First-principles data

## the first transition state in the aqueous cleavage of the In-N bond of In(OH)2(H2O)-NH2 (a cluster model of InN) by HCl, 3 further explicit waters, etchant at 1 mol/L, its parts already together, a path on which the metal first binds the new group; at this point: In-Cl forms
B3LYP-D4/C-PCM results
In–N distance to the leaving group: 2.207 Å
imaginary-mode frequency ν_i (magnitude): 69 cm-1
length of the forming In–Cl bond: 3.245 Å
entering group–reaction centre–leaving group angle: 72 deg

## first transition state for In–N bond cleavage in In(OH)2(H2O)-NH2 (InN cluster model) by HF in water, 3 further explicit waters, etchant at 1 mol/L, a path on which the metal first binds the new group; at this point: In-F forms
B3LYP-D4/C-PCM results
In–N distance to the leaving group: 2.213 Å
imaginary-mode frequency ν_i (magnitude): 80 cm-1
length of the forming In–F bond: 2.873 Å
entering group–reaction centre–leaving group angle: 67 deg

## gaseous In(NH2)3
PBE0-D3(BJ) results
d_In-N (central atom-ligand bond): 2.026 Å
IAO partial charge of the central In atom: 1.15 e
atoms-in-molecules (AIM) charge of the central In atom: 1.61 e

## intermediate in the aqueous cleavage of the In-N bond of [In(OH)3-NH2]⁻ (a cluster model of InN in an alkali) by H2O2 (keeping its O-O bond), 3 further explicit waters, etchant at 1 mol/L, a path on which the metal first binds the new group; at this point: with the bond whole and a new group other than water on the metal
B3LYP-D4/C-PCM results
In–N distance to the leaving group: 2.296 Å

## gaseous In(Me-amd)⁺, doublet, cation of: (N,N'-dimethylacetamidinato)indium
ωB97X-D3(BJ) results
center-to-ligand In-N separation: 2.585 Å
N-In-N bond angle: 50 deg

## gaseous In(NCO)3, name: tris(isocyanato)indium
ωB97X-D3(BJ) results
center-to-ligand In-N separation: 1.997 Å
N-In-N bond angle: 120 deg

## gaseous In(hmds)⁻, doublet, anion of: (bis(trimethylsilyl)amido)indium
ωB97X-D3(BJ) results
In-N internuclear distance: 2.297 Å

## In(OH)2(H2O)-NHIn(OH)2(H2O) cluster model of InN at the second transition state of indium–nitrogen bond scission by HF2⁻ in aqueous medium, 3 further explicit waters, etchant at 1 mol/L, a path on which the metal first binds the new group; at this point: In-F forms
B3LYP-D4/C-PCM results
In–N distance to the leaving group: 2.185 Å
imaginary-mode frequency ν_i (magnitude): 89 cm-1
length of the forming In–F bond: 3.011 Å
entering group–reaction centre–leaving group angle: 164 deg

## intermediate in the aqueous oxidation of the In-N bond of InCl2(H2O)-NH2 (a cluster model of InN) by H2O2, 3 further explicit waters, etchant at 1 mol/L, multistep oxidation; at this point: with the bond whole and a new group other than water on the metal
B3LYP-D4/C-PCM results
In–N distance to the leaving group: 2.265 Å

## second transition state in the aqueous cleavage of the In-N bond of [In(OH)3-NH2]⁻ (a cluster model of InN in an alkali) by HF2⁻, 3 further explicit waters, etchant at 1 mol/L, a path on which the metal first binds the new group; at this point: In-F forms
B3LYP-D4/C-PCM results
remark: continuum solvation is poor at so high a charge
In–N distance to the leaving group: 2.286 Å
imaginary-mode frequency ν_i (magnitude): 81 cm-1
length of the forming In–F bond: 2.960 Å
entering group–reaction centre–leaving group angle: 71 deg

## the first transition state in the aqueous cleavage of the In-N bond of [In(OH)3-NH2]⁻ (a cluster model of InN in an alkali) by H3PO4, 3 further explicit waters, etchant at 1 mol/L, a path on which the metal first binds the new group; at this point: In-O forms
B3LYP-D4/C-PCM results
In–N distance to the leaving group: 2.232 Å
imaginary-mode frequency ν_i (magnitude): 75 cm-1
length of the forming In–O bond: 3.106 Å
entering group–reaction centre–leaving group angle: 63 deg

## gaseous In(NH3)⁻, triplet, in loosely held pieces, anion of: ammineindium
ωB97X-D3(BJ) results
In-N internuclear distance: 3.346 Å

## second TS in the aqueous In-N bond-breaking reaction between HF and the In(OH)F(H2O)-NHIn(OH)2(H2O) cluster model of InN, 3 further explicit waters, etchant at 1 mol/L, a path on which the metal first binds the new group; at this point: In-N breaks and H transfer
B3LYP-D4/C-PCM results
In–N distance to the leaving group: 2.996 Å
imaginary-mode frequency ν_i (magnitude): 144 cm-1

## second transition state in the aqueous cleavage of the In-N bond of [In(OH)3-NH2]⁻ (a cluster model of InN in an alkali) by H2O2 (keeping its O-O bond), 3 further explicit waters, etchant at 1 mol/L, a path on which the metal first binds the new group; at this point: In-N breaks
B3LYP-D4/C-PCM results
In–N distance to the leaving group: 2.866 Å
imaginary-mode frequency ν_i (magnitude): 88 cm-1

## gaseous In(guan)3, guan: N,N'-diisopropyl-2-dimethylamidoguanidinato
PBE0-D3(BJ) results
d_In-N (central atom-ligand bond): 2.263 Å
IAO partial charge of the central In atom: 1.02 e
atoms-in-molecules (AIM) charge of the central In atom: 1.81 e